First-principles data

Within rev-vdW-DF2 on r2SCAN+rVV10 geometries, one He atom in amorphous As$_2$Se$_3$ network (single-cell bottleneck, center-to-nearest-atom distance 1.68 Å in the pristine glass, closest approach 2.70 Å between He and As) (remark: not checked against measurements; a learned potential made the glass; a lower path may be missing) is found to have a permeation barrier (highest point on the lowest-barrier path through the glass, relative to the free gas) of 0.52 eV and an E$_{TS}$ − E$_{min}$ for diffusion (TS: highest point of the easiest path through the glass, min: lowest-energy site) of 0.50 eV.
One NH3 molecule in a-SiCN:H with 21 at.% H (modeled as Si$_{46}$N$_{32}$C$_{26}$H$_{28}$) (at one cell's bottleneck, in a ring of 7 Si, 2 C and 5 N atoms, centred 1.33 Å from the nearest atom of the undisturbed glass, closest contact H to H 1.70 Å) was studied in rev-vdW-DF2 on r2SCAN+rVV10 geometries (remark: not checked against measurements; the glass is a bond-switching model; bonds of the glass change; for the intact gas, which may also react with the glass; counted from a lower form of the glass; a lower path may be missing), where its permeation barrier (highest point on the lowest-barrier path through the glass, relative to the free gas) equals 2.55 eV and its E$_{TS}$ − E$_{min}$ for diffusion (TS: highest point of the easiest path through the glass, min: lowest-energy site) equals 3.09 eV.
Within rev-vdW-DF2 on r2SCAN+rVV10 geometries, one He atom in amorphous Hf$_2$Si$_2$O$_5$N$_2$ network (remark: not checked against measurements; a learned potential made the glass) is found to have a permeation energy barrier ΔE$_{perm}$ (top of the easiest pathway through the glass, with the free gas as zero), median value for 5 cells of 0.92 eV.
One triplet O2 molecule in amorphous Nb$_2$O$_5$ network (at one cell's bottleneck, in a ring of 8 Nb and 8 O atoms, centred 1.94 Å from the nearest atom of the undisturbed glass, closest contact O to O 2.37 Å) was studied in PBE0-D3(BJ) on r2SCAN+rVV10 geometries (remark: not checked against measurements; a learned potential made the glass; bonds of the glass change; the search can miss sites where the gas takes an electron or reacts; a lower path may be missing), where its permeation barrier (highest point on the lowest-barrier path through the glass, relative to the free gas) equals 2.14 eV.
Within r2SCAN+rVV10, one Ar atom in amorphous La$_2$Si$_2$O$_7$ network (at one cell's bottleneck, in a ring of 2 La, 2 Si and 4 O atoms, centred 1.89 Å from the nearest atom of the undisturbed glass, closest contact Ar to O 2.49 Å) (remark: not checked against measurements; a learned potential made the glass; bonds of the glass change) is found to have a permeation barrier (highest point on the lowest-barrier path through the glass, relative to the free gas) of 2.82 eV, an E$_{TS}$ − E$_{min}$ for diffusion (TS: highest point of the easiest path through the glass, min: lowest-energy site) of 2.45 eV and a ZPE-corrected minus uncorrected permeation barrier of 0.04 eV.
One Ar atom in amorphous InGaZnO$_4$ network was studied in r2SCAN on r2SCAN+rVV10 geometries (remark: not checked against measurements; a learned potential made the glass; in some cells the gas only turns or shifts at the saddle, or the barrier is only a lower bound for its path, or a lower path may be missing, or the top is approximate, as no saddle converged, or one of the path's saddles is unconfirmed, so the barrier may be too low), where its permeation energy barrier ΔE$_{perm}$ (top of the easiest pathway through the glass, with the free gas as zero), median value for 5 cells equals 4.44 eV and its overall diffusion barrier along the optimal minimum-energy path (MEP) through the glass, referenced to the lowest-energy site (5-cell median) equals 2.77 eV.
Within r2SCAN on r2SCAN+rVV10 geometries, one HCl molecule in a-SiC:H (42 at.% H, Si$_{40}$C$_{44}$H$_{60}$) (at one cell's bottleneck, in a ring of 9 Si and 9 C atoms, centred 1.63 Å from the nearest atom of the undisturbed glass, closest contact H to H 1.46 Å) (remark: not checked against measurements; the glass is a bond-switching model; for the intact gas, which may also react with the glass) is found to have a permeation barrier (highest point on the lowest-barrier path through the glass, relative to the free gas) of 2.44 eV and an E$_{TS}$ − E$_{min}$ for diffusion (TS: highest point of the easiest path through the glass, min: lowest-energy site) of 2.69 eV.
Within PBE0-D3(BJ) on r2SCAN+rVV10 geometries, one N2 molecule in amorphous GeSe2 (at one cell's bottleneck, centred 2.02 Å from the nearest atom of the undisturbed glass, closest contact N to Se 3.01 Å) (remark: not checked against measurements; a learned potential made the glass) is found to have a permeation barrier (highest point on the lowest-barrier path through the glass, relative to the free gas) of 0.66 eV and an E$_{TS}$ − E$_{min}$ for diffusion (TS: highest point of the easiest path through the glass, min: lowest-energy site) of 0.83 eV.
Within r2SCAN on r2SCAN+rVV10 geometries, one triplet O2 molecule in amorphous Ga$_2$O$_3$ network (remark: not checked against measurements; a learned potential made the glass; the search can miss sites where the gas takes an electron or reacts; in some cells the gas only turns or shifts at the saddle, or the gas is partly an ion, which semilocal DFT favours, or some of the gas's spin passes to the glass, or the barrier is only a lower bound for its path, or a lower path may be missing) is found to have a permeation energy barrier ΔE$_{perm}$ (top of the easiest pathway through the glass, with the free gas as zero), median value for 5 cells of 3.41 eV and an overall diffusion barrier along the optimal minimum-energy path (MEP) through the glass, referenced to the lowest-energy site (5-cell median) of 2.52 eV.
One N2 molecule in amorphous Na$_2$Si$_2$O$_5$ network (at one cell's bottleneck, in a ring of 2 Na, 3 Si and 5 O atoms, centred 1.27 Å from the nearest atom of the undisturbed glass, closest contact N to Na 2.46 Å) was studied in r2SCAN+rVV10 (remark: not checked against measurements; a learned potential made the glass; bonds of the glass change; a lower path may be missing), where its permeation barrier (highest point on the lowest-barrier path through the glass, relative to the free gas) equals 1.45 eV, its E$_{TS}$ − E$_{min}$ for diffusion (TS: highest point of the easiest path through the glass, min: lowest-energy site) equals 1.28 eV and its ZPE-corrected minus uncorrected permeation barrier equals 0.06 eV.
One HF molecule in amorphous GeO2 (at one cell's bottleneck, centred 1.33 Å from the nearest atom of the undisturbed glass, closest contact H to O 1.31 Å) was studied in r2SCAN on r2SCAN+rVV10 geometries (remark: not checked against measurements; a learned potential made the glass; the gas reacts beyond the saddle; one of the path's saddles is unconfirmed, so the barrier may be too low), where its permeation barrier (highest point on the lowest-barrier path through the glass, relative to the free gas) equals 0.31 eV and its E$_{TS}$ − E$_{min}$ for diffusion (TS: highest point of the easiest path through the glass, min: lowest-energy site) equals 0.80 eV.
One Ar atom in amorphous MgSiO$_3$ network was studied in r2SCAN on r2SCAN+rVV10 geometries (remark: not checked against measurements; a learned potential made the glass; in some cells a lower path may be missing, or one of the path's saddles is unconfirmed, so the barrier may be too low), where its permeation energy barrier ΔE$_{perm}$ (top of the easiest pathway through the glass, with the free gas as zero), median value for 5 cells equals 3.67 eV and its overall diffusion barrier along the optimal minimum-energy path (MEP) through the glass, referenced to the lowest-energy site (5-cell median) equals 2.80 eV.
One He atom in amorphous Sc$_2$O$_3$ network (at one cell's bottleneck, in a ring of 5 Sc and 5 O atoms, centred 1.62 Å from the nearest atom of the undisturbed glass, closest contact He to O 2.03 Å) was studied in PBE0-D3(BJ) on r2SCAN+rVV10 geometries (remark: not checked against measurements; a learned potential made the glass; bonds of the glass change), where its permeation barrier (highest point on the lowest-barrier path through the glass, relative to the free gas) equals 1.64 eV and its E$_{TS}$ − E$_{min}$ for diffusion (TS: highest point of the easiest path through the glass, min: lowest-energy site) equals 1.10 eV.
Within r2SCAN on r2SCAN+rVV10 geometries, one H2 molecule in amorphous GeSe network (at one cell's bottleneck, in a ring of 9 Ge and 4 Se atoms, centred 1.89 Å from the nearest atom of the undisturbed glass, closest contact H to Ge 2.56 Å) (remark: not checked against measurements; a learned potential made the glass; a lower path may be missing) is found to have a permeation barrier (highest point on the lowest-barrier path through the glass, relative to the free gas) of 0.92 eV and an E$_{TS}$ − E$_{min}$ for diffusion (TS: highest point of the easiest path through the glass, min: lowest-energy site) of 0.80 eV.
Within PBE0-D3(BJ) on r2SCAN+rVV10 geometries, one Kr atom in amorphous Al$_2$SiO$_5$ network (remark: not checked against measurements; a learned potential made the glass; in some cells one of the path's saddles is unconfirmed, so the barrier may be too low) is found to have a permeation energy barrier ΔE$_{perm}$ (top of the easiest pathway through the glass, with the free gas as zero), median value for 5 cells of 3.43 eV.
One Ar atom in amorphous TiSi$_2$O$_6$ network (at one cell's bottleneck, in a ring of 3 Ti, 3 Si and 6 O atoms, centred 2.11 Å from the nearest atom of the undisturbed glass, closest contact Ar to O 2.64 Å) was studied in r2SCAN+rVV10 (remark: not checked against measurements; a learned potential made the glass), where its permeation barrier (highest point on the lowest-barrier path through the glass, relative to the free gas) equals 1.48 eV, its E$_{TS}$ − E$_{min}$ for diffusion (TS: highest point of the easiest path through the glass, min: lowest-energy site) equals 1.76 eV and its ZPE-corrected minus uncorrected permeation barrier equals 0.03 eV.
Within r2SCAN+rVV10, one triplet O2 molecule in amorphous GeS2 (at one cell's bottleneck, centred 2.42 Å from the nearest atom of the undisturbed glass, closest contact O to S 2.88 Å) (remark: not checked against measurements; a learned potential made the glass; the search can miss sites where the gas takes an electron or reacts; one of the path's saddles is unconfirmed, so the barrier may be too low) is found to have a permeation barrier (highest point on the lowest-barrier path through the glass, relative to the free gas) of 0.38 eV, an E$_{TS}$ − E$_{min}$ for diffusion (TS: highest point of the easiest path through the glass, min: lowest-energy site) of 0.64 eV and a ZPE-corrected minus uncorrected permeation barrier of 0.04 eV.
One CO2 molecule in a-SiCN:H with 39 at.% H (modeled as Si$_{36}$N$_{22}$C$_{28}$H$_{54}$) (at one cell's bottleneck, in a ring of 14 Si, 8 C and 6 N atoms, centred 1.98 Å from the nearest atom of the undisturbed glass, closest contact O to H 2.27 Å) was studied in rev-vdW-DF2 on r2SCAN+rVV10 geometries (remark: not checked against measurements; the glass is a bond-switching model; for the intact gas, which may also react with the glass), where its permeation barrier (highest point on the lowest-barrier path through the glass, relative to the free gas) equals 0.32 eV and its E$_{TS}$ − E$_{min}$ for diffusion (TS: highest point of the easiest path through the glass, min: lowest-energy site) equals 0.74 eV.
Within rev-vdW-DF2 on r2SCAN+rVV10 geometries, one Ne atom in amorphous HfAl$_2$O$_5$ network (single-cell bottleneck, center-to-nearest-atom distance 1.75 Å in the pristine glass, closest approach 2.02 Å between Ne and Al) (remark: not checked against measurements; a learned potential made the glass; bonds of the glass change; what the saddle joins is unconfirmed; the barrier is only a lower bound for its path) is found to have a permeation barrier (highest point on the lowest-barrier path through the glass, relative to the free gas) of 3.55 eV and an E$_{TS}$ − E$_{min}$ for diffusion (TS: highest point of the easiest path through the glass, min: lowest-energy site) of 2.89 eV.
One Kr atom in amorphous ZrSiO$_4$ network (at one cell's bottleneck, in a ring of 3 Zr, 2 Si and 5 O atoms, centred 2.14 Å from the nearest atom of the undisturbed glass, closest contact Kr to O 2.56 Å) was studied in rev-vdW-DF2 on r2SCAN+rVV10 geometries (remark: not checked against measurements; a learned potential made the glass; bonds of the glass change), where its permeation barrier (highest point on the lowest-barrier path through the glass, relative to the free gas) equals 3.26 eV and its E$_{TS}$ − E$_{min}$ for diffusion (TS: highest point of the easiest path through the glass, min: lowest-energy site) equals 2.56 eV.
One H2O molecule in amorphous MgAl2O4 (at one cell's bottleneck, centred 1.09 Å from the nearest atom of the undisturbed glass, closest contact H to O 1.47 Å) was studied in PBE0-D3(BJ) on r2SCAN+rVV10 geometries (remark: not checked against measurements; a learned potential made the glass; bonds of the glass change; for the intact gas, which may also react with the glass; the gas reacts beyond the saddle), where its permeation barrier (highest point on the lowest-barrier path through the glass, relative to the free gas) equals 2.29 eV and its E$_{TS}$ − E$_{min}$ for diffusion (TS: highest point of the easiest path through the glass, min: lowest-energy site) equals 2.57 eV.
Within rev-vdW-DF2 on r2SCAN+rVV10 geometries, one Ar atom in amorphous SiOₓ with x = 1.5 (modelled as Si44O66) (at one cell's bottleneck, in a ring of 7 Si and 5 O atoms, centred 1.96 Å from the nearest atom of the undisturbed glass, closest contact Ar to O 2.54 Å) (remark: not checked against measurements; the glass is a bond-switching model) is found to have a permeation barrier (highest point on the lowest-barrier path through the glass, relative to the free gas) of 1.70 eV and an E$_{TS}$ − E$_{min}$ for diffusion (TS: highest point of the easiest path through the glass, min: lowest-energy site) of 1.93 eV.
One H2O molecule in borosilicate glass with four B to 15 Si (modelled as Si30B8O72) (at one cell's bottleneck, centred 2.09 Å from the nearest atom of the undisturbed glass, closest contact H to O 1.78 Å) was studied in rev-vdW-DF2 on r2SCAN+rVV10 geometries (remark: not checked against measurements; the glass is a bond-switching model; what the saddle joins is unconfirmed; the barrier is only a lower bound for its path; a lower path may be missing), where its permeation barrier (highest point on the lowest-barrier path through the glass, relative to the free gas) equals 0.24 eV and its E$_{TS}$ − E$_{min}$ for diffusion (TS: highest point of the easiest path through the glass, min: lowest-energy site) equals 0.69 eV.
One HCl molecule in Si$_{30}$C$_{10}$O$_{55}$H$_{30}$ supercell representing OSG (SiCOH) with 1 terminal methyl per 3 Si (single-cell bottleneck, center-to-nearest-atom distance 1.07 Å in the pristine glass, closest approach 1.76 Å between H and O) was studied in r2SCAN on r2SCAN+rVV10 geometries (remark: not checked against measurements; the glass is a bond-switching model; one of the path's saddles is unconfirmed, so the barrier may be too low; the top is approximate, as no saddle converged), where its permeation barrier (highest point on the lowest-barrier path through the glass, relative to the free gas) equals 0.47 eV and its E$_{TS}$ − E$_{min}$ for diffusion (TS: highest point of the easiest path through the glass, min: lowest-energy site) equals 0.72 eV.